Q: What does PBE0-D3(BJ)//ωB97X-D3(BJ) give for gaseous NbCl4(OiPr) (name: tetrachloro(isopropoxo)niobium) (remark: not checked against measurements; the ion is at best metastable)?
A: The ionization energy (adiabatic) is 9.37 eV.

Task: estimate the ωB97M-V//ωB97X-D3(BJ) result for gaseous MoF5(SH) (name: pentafluoro(sulfanyl)molybdenum) (remark: not checked against measurements; unsure, as CCSD(T) disagrees).
Answer: IE_ad (rearranged cation structure) 9.70 eV

Task: estimate the B2GP-PLYP-D3(BJ)//ωB97X-D3(BJ) result for gaseous Ti(CH2tBu)Cl3 (name: trichloro(neopentyl)titanium) (remark: not checked against measurements; the ion is at best metastable).
Answer: ionization energy (adiabatic) 8.94 eV

Q: What does B2GP-PLYP-D3(BJ)//ωB97X-D3(BJ) give for gaseous SeMe(NiPr2) (name: (diisopropylamido)(methyl)selenium) (remark: not checked against measurements; the ion is at best metastable)?
A: The ionization energy (adiabatic) is 6.93 eV.